DFT results

Task: estimate the r2SCAN+rVV10 result for a free-standing (100) slab of polar orthorhombic (Pca21) Hf0.5Zr0.5O2 with 6 cation layers (spontaneous polarization along c, Hf/Zr/Hf/Zr plane sequence, top and bottom surfaces each with 2 HF added per 26 Å²) (remark: not checked against measurements).
Answer: mean bond length of F bound to 1 cation (at the polarization's positive face) 1.98 Å, mean Bader charge of F bound to 1 cation (at the polarization's positive face) -0.74 e, mean bond length of F bound to 2 cations (at the polarization's positive face) 2.12 Å, mean Bader charge of F bound to 2 cations (at the polarization's positive face) -0.78 e, mean bond length of O bound to 3 cations (at the polarization's positive face) 2.13 Å and mean Bader charge of O bound to 3 cations (at the polarization's positive face) -1.34 e

Q: What does r2SCAN+rVV10 give for a free-standing (011) slab of polar orthorhombic (Pca21) HfO2 with 8 cation layers (polar axis along c, 2 O per surface replaced by 2 F each, per 37 Å² cell) (remark: not checked against measurements)?
A: The mean bond length of F bound to 1 cation (at the polarization's negative face) is 1.88 Å, the mean Bader charge of F bound to 1 cation (at the polarization's negative face) is -0.65 e, the mean bond length of F bound to 2 cations (at the polarization's negative face) is 2.12 Å, the mean Bader charge of F bound to 2 cations (at the polarization's negative face) is -0.76 e, the mean bond length of O bound to 3 cations (at the polarization's negative face) is 2.06 Å and the mean Bader charge of O bound to 3 cations (at the polarization's negative face) is -1.27 e.